DFT results

LiBeSb [P4/nmm] by HSE06@PBE -> computed smallest direct gap 1.313 eV
HfSiC2 [P3m1], +1% uniaxial strain along [1-100] by HSE06@PBE -> computed smallest direct gap 2.208 eV